Calculated properties

[r2SCAN+rVV10] CrMo2VO6 (space group R3, rhombohedral): mean density of states in a window of roughly ±0.2 eV centred on EF = 0.436 states/eV per atom
[HSE12] AuPt5 (space group P4/mmm, tetragonal): mean density of states in a window of roughly ±0.2 eV centred on EF = 0.897 states/eV per atom
[PBE0] HfSnS2Se2 (space group P-3m1), -1.5% biaxial strain in the (0001) plane, other dimensions held: calculated direct band gap = 2.365 eV
[HSE06] Pd2HfMg (space group Cmmm, orthorhombic): mean density of states in a window of roughly ±0.4 eV centred on EF = 0.440 states/eV per atom
[LDA] Ti3NbIn2 (space group P4/mmm), at 10 GPa: V/N = 16.3 A^3/atom
[r2SCAN] CuLi4AsBrCl (space group Imm2, orthorhombic): direction-averaged hole mass mh (harmonic mean) = 0.925 mₑ
[PBEsol] CdRbP (space group P6_3/mmc, hexagonal): heat of formation = -0.33 eV/atom
[HSE06] PdOsAs (space group F-43m, cubic): mean density of states in a window of roughly ±0.2 eV centred on EF = 0.323 states/eV per atom, average electron speed at the Fermi level = 9.358 10⁵ m/s, VRH shear modulus G = 91.64 GPa, Hill-averaged Young's modulus = 242.1 GPa, single-crystal elastic constant C11 = 393.4 GPa, single-crystal elastic constant C12 = 141.2 GPa